First-principles data

crystal  symmetry  system  theory  work function Φ [eV]
WRu3  P63/mmc  (10-10) surface plane  DFT (r2SCAN)  4.76
Na6PdSn2  R-3m  (0001) surface  DFT (LDA)  2.91